Computed values

Task: estimate the DFT (r2SCAN) result for substitutional N on the O site in YAG (Al5Y3O12) (remark: the spin is unsure).
Answer: local moment on the N atom (charge +3, in its PAW sphere) 0.94 μB